- β-Si3N4(0001) with 6.0 OH and 6.0 NH per nm², carrying the product of O-H* + Mo(NtBu)2(NMe2)2 → O-Mo(NtBu)2(NMe2)* + HNMe2, reaction Mo(NtBu)2(NMe2)* + H2 → MoH(NtBu)(NHtBu)(NMe2)*, 1.50 nm² cell: HSE06-D3(BJ)//r2SCAN+rVV10 (remark: not checked against measurements; the precursor's own reaction is doubtful; the slab has a lower form) reaction energy (from the separated reactants to the adsorbed products) -0.07 eV
- unpassivated, adsorbate-free p(2x2) Ge(100) with asymmetric surface dimers, reaction PH2(tBu) → PH(tBu)* + H* (PH2(tBu) = (tert-butyl)phosphine), 1.28 nm² cell: rev-vdW-DF2//r2SCAN+rVV10 (remark: not checked against measurements) reaction energy (from the separated reactants to the adsorbed products) -1.35 eV
- clean Ru(0001) surface, reaction [C3H5O]* + HfCl4 → Cl* + [C3H5O]HfCl3* at a full inhibitor layer of acetone (bound by acetone → C3H5O* + ½ H2; 4.4 per nm²), 1.57 nm² cell: r2SCAN+rVV10 (remark: not checked against measurements) reaction energy (from the separated reactants to the adsorbed products) -0.93 eV
- clean Rh(111) surface, reaction Ru(EtCp)2 → Ru(EtCp)* + EtCp* (Ru(EtCp)2 = bis(ethylcyclopentadienyl)ruthenium) at a full inhibitor layer of aniline (bound by aniline → C6H6N* + ½ H2; 3.0 per nm²), 0.99 nm² cell: rev-vdW-DF2//r2SCAN+rVV10 (remark: not checked against measurements; a product has no bond to the surface, and might desorb; its electronic state is in doubt; r2SCAN+rVV10's magnetism here may be an artefact; the inhibitors move aside, over an unknown barrier) reaction energy (from the separated reactants to the adsorbed products) 1.66 eV
- bare Cu(111), reaction [C6H6N]* + SiH3(NSi2H6) → NSi2H6* + [C6H6N]SiH3 at a full inhibitor layer of aniline (bound by aniline → C6H6N* + ½ H2; 5.4 per nm²), less one molecule per cell,, 1.48 nm² cell: r2SCAN+rVV10 (remark: not checked against measurements; other bonds change too; the by-product is still bonded) reaction energy (from the separated reactants to an intermediate that still holds the by-product) -0.53 eV
- Si₀.₅Ge₀.₅(100) whose mixed Si-Ge dimers bear OH on Si and H on Ge, on alternating sides of the row, reaction MoO2Cl2 → MoOCl2(H)* + O* (in which the surface's Si-Ge bond parts, with what it took from the surface in brackets) at a full inhibitor layer of (dimethylamino)trimethylsilane (bound by SiMe3(NMe2) + H* → SiC3H9* + C2H7N; 3.3 per nm²), 1.22 nm² cell: rev-vdW-DF2//r2SCAN+rVV10 (remark: not checked against measurements; one random arrangement of the alloy; other bonds change too) reaction energy (from the separated reactants to the adsorbed products) 0.53 eV
- amorphous HfO₂ with 6.7×10¹⁴ OH/cm², reaction [C4H9S]* + LaCp3 → C5H5* + [C4H9S]La(C5H5)2 (LaCp3 = tris(cyclopentadienyl)lanthanum) at a full inhibitor layer of butanethiol (bound by BuSH + OH* → C4H9S* + H2O; 3.3 per nm²), less one molecule per cell,, 1.19 nm² cell: HSE06-D3(BJ)//r2SCAN+rVV10 (remark: not checked against measurements; one patch of a glass that a learned potential made) reaction energy (from the separated reactants to the separated products) 2.17 eV
- clean W(110) surface, reaction Mo(cht)(CO)3 → Mo(cht)(CO)2* + CO* (Mo(cht)(CO)3 = tricarbonyl(cycloheptatriene)molybdenum) at a full inhibitor layer of aniline (bound by aniline → C6H6N* + ½ H2; 2.7 per nm²), 1.48 nm² cell: optB88-vdW//r2SCAN+rVV10 (remark: not checked against measurements) reaction energy (from the separated reactants to the adsorbed products) -1.50 eV
- OH-terminated a-MoO₃ (4.1 OH/nm²) as a model for molybdenum native oxide, reaction O-H* + Ru(EtCp)2 → O-Ru(EtCp)* + EtCpH (Ru(EtCp)2 = bis(ethylcyclopentadienyl)ruthenium) at a full inhibitor layer of pyridine (bound by pyridine → C5H4N* + H*; 2.0 per nm²), less one molecule per cell,, 1.46 nm² cell: r2SCAN+rVV10 (remark: not checked against measurements; a structure isn't fully relaxed; one patch of a glass that a learned potential made) reaction energy (from the separated reactants to the adsorbed products) -0.09 eV
- TiN(111), with a full layer of O in the places of the next N, and H on one O in three, reaction O-H* + Ru(cymene)(chd) → O-Ru(chd)(cymene·H)* (Ru(cymene)(chd) = (1,3-cyclohexadiene)(p-cymene)ruthenium), 0.93 nm² cell: r2SCAN+rVV10 (remark: not checked against measurements) reaction energy (from the separated reactants to the adsorbed products) -0.18 eV
- α-cristobalite SiO2(101) with 4.9 NH2 per nm², reaction N-H* + HfCp(NMe2)3 → N-Hf(C5H5)(NMe2)2* + HNMe2 (HfCp(NMe2)3 = (cyclopentadienyl)tris(dimethylamido)hafnium), 1.63 nm² cell: HSE06-D3(BJ)//r2SCAN+rVV10 (remark: not checked against measurements; the slab has a lower form; the surface is metastable, as it has a lower form) reaction energy (from the separated reactants to the adsorbed products) -0.93 eV, reaction energy (from the separated reactants to the separated products) -0.77 eV, reaction energy (from the separated reactants to the separated products, with the surface annealed) -0.90 eV, desorption energy of the gaseous product 0.15 eV
- amorphous Al₂O₃ with 7.2 × 10¹⁴ F atoms/cm², reaction HfCl4 → HfCl3* + Cl* at a full inhibitor layer of (dimethylamino)trimethylsilane (bound by SiMe3(NMe2) → SiMe3(NMe2)*; 0.9 per nm²), 1.11 nm² cell: rev-vdW-DF2//r2SCAN+rVV10 (remark: not checked against measurements; one patch of a glass that a learned potential made; the slab has a lower form) reaction energy (from the separated reactants to the adsorbed products) -1.11 eV
- disordered RuO2 layer on Ru(0001), with 3.8 OH per nm² (a model of ruthenium's native oxide), reaction O-H* + Hf(NMe2)4 → O-Hf(NMe2)3* + HNMe2 (Hf(NMe2)4 = tetrakis(dimethylamido)hafnium) at a full inhibitor layer of bis(dimethylamino)dimethylsilane (bound by SiMe2(NMe2)2 + H* → SiC4H12N* + C2H7N; 1.9 per nm²), 1.57 nm² cell: r2SCAN+rVV10 (remark: not checked against measurements; one patch of a glass that a learned potential made) reaction energy (from the separated reactants to the adsorbed products) -1.41 eV, reaction energy (from the separated reactants to the separated products) -1.89 eV
- clean Mo(110) surface, reaction C3H4F3S* → C3H4F3* + S* at a full inhibitor layer of CF3C2H4SH (bound by CF3C2H4SH → C3H4SF3* + ½ H2; 5.9 per nm²), 1.54 nm² cell: optB88-vdW//r2SCAN+rVV10 (remark: r2SCAN+rVV10 missed its lab check on layers' densities and losses; the products may lie far above their lowest places) reaction energy (to the adsorbed products) -0.16 eV
- Si(100)-(2×1), with one NH2 and one H on each dimer, and every NH2 on the same side of the row, reaction Si-H* + Ru(dmbd)(CO)3 → Si-Ru(CO)3(dmbd·H)* (Ru(dmbd)(CO)3 = tricarbonyl(2,3-dimethylbutadiene)ruthenium), 1.18 nm² cell: optB88-vdW//r2SCAN+rVV10 (remark: not checked against measurements) reaction energy (from the separated reactants to the adsorbed products) -0.21 eV
- amorphous WO3 with 4.1 OH per nm² (a model of tungsten's native oxide), reaction O-[C6H11]* + Hf(NMe2)4 → O-Hf(NMe2)3* + [C6H11]NMe2 (Hf(NMe2)4 = tetrakis(dimethylamido)hafnium) at a full inhibitor layer of 3-hexyne (bound by hexyne + H* → C6H11*; 2.7 per nm²), 1.46 nm² cell: rev-vdW-DF2//r2SCAN+rVV10 (remark: not checked against measurements; a surface atom is drawn up, over an unknown barrier; one patch of a glass that a learned potential made) reaction energy (from the separated reactants to the adsorbed products) 0.47 eV, reaction energy (from the separated reactants to the separated products) -0.48 eV